DFT results

IrSe2 (space group R-3m, no. 166) / r²SCAN+rVV10 / mean Fermi velocity 3.113 10⁵ m/s
CsCl-type YP / rMS-RPBEl (remark: doubtful) / mean Fermi velocity 4.029 10⁵ m/s